First-principles data

formula & space group & theory & CIE 1976 lightness & CIELAB red-green coordinate a* & b* & CIELAB chroma C* \\
\hline
Sr$_{6}$Bi$_{2}$NS & Fm$\bar{3}$m, #225 & r2SCAN+rVV10 & 61 & -6 & -11 & 12 \\
Zr3Pd4Cu2 & C2/m & r2SCAN meta-GGA & 75 & 0.00 & 0.00 & 0.00 \\
Mg$_{2}$RuGa$_{3}$ & P6$_{3}$/mmc, #194 & r2SCAN meta-GGA & 78 & 0.00 & 3 & 3 \\
LaY$_{2}$As$_{3}$ & P$\bar{3}$m1, #164 & r2SCAN+rVV10 & 65 & 2 & 0.00 & 2 \\
Sc$_{3}$Cu$_{2}$Zn & P$\bar{3}$m1, #164 & r2SCAN meta-GGA & 68 & 6 & 2 & 6 \\
BaPd$_{2}$Al & R$\bar{3}$m, #166 & r2SCAN meta-GGA & 75 & 5 & 5 & 8 \\
BaZnIn$_{2}$Ge & Imm2, #44 & r2SCAN meta-GGA & 81 & -3 & 0.00 & 3 \\
Co$_{2}$BeGe & Fm$\bar{3}$m, #225 & r2SCAN meta-GGA & 76 & 0.00 & 2 & 2 \\
Ti2TaAl & Cmcm & r2SCAN meta-GGA & 78 & 0.00 & 1 & 1 \\
Sr$_{2}$AgIn & Fm$\bar{3}$m, #225 & r2SCAN meta-GGA & 75 & -6 & -6 & 8 \\
BaIn$_{2}$Sn$_{6}$ & Immm, #71 & r2SCAN meta-GGA & 85 & -1 & 1 & 1 \\
CaNi$_{2}$Zn$_{4}$ & I4/mmm, #139 & r2SCAN meta-GGA & 74 & 5 & -1 & 5 \\
La$_{3}$Zn$_{2}$Ga & P4/mmm, #123 & r2SCAN meta-GGA & 83 & -3 & -1 & 3 \\
Ni$_{2}$AuZn$_{4}$ & I4/mmm, #139 & r2SCAN meta-GGA & 80 & 7 & 2 & 7 \\
CaIn2 & Imma & r2SCAN meta-GGA & 82 & 1 & -4 & 4 \\
Hf$_{2}$RuAu$_{3}$ & P4mm, #99 & r2SCAN meta-GGA & 75 & 0.00 & -2 & 2 \\
AmTc2O8 & P-3m1 & r2SCAN+rVV10 & 48 & -10 & 2 & 10 \\
Ra$_{2}$PtScO$_{6}$ & Fm$\bar{3}$m, #225 & r2SCAN meta-GGA & 44 & -2 & -5 & 6 \\
BaRhBi & C2/m, #12 & r2SCAN+rVV10 & 72 & 4 & 8 & 9 \\
Ti2Ga3 & P4/m & r2SCAN meta-GGA & 76 & 2 & 0.00 & 2 \\
La$_{2}$Ag$_{5}$Zn$_{5}$ & Pmmm, #47 & r2SCAN meta-GGA & 85 & -2 & 11 & 11 \\
Y$_{2}$Pd$_{5}$Cu$_{5}$ & Pmmm, #47 & r2SCAN meta-GGA & 83 & 0.00 & 2 & 2 \\
LaMgSi$_{2}$ & I4$_{1}$/amd, #141 & r2SCAN meta-GGA & 77 & 0.00 & 0.00 & 0.00 \\
YMgInGe2 & P3m1 & r2SCAN meta-GGA & 75 & 5 & -5 & 7 \\